Task: estimate the r2SCAN+rVV10 with HSE06 band edges result for Pb-site Sn in galena (lead(II) sulfide) (remark: a charge may not be stable; this method missed its lab check).
Answer: highest stable charge 2 e and lowest stable charge 0.00 e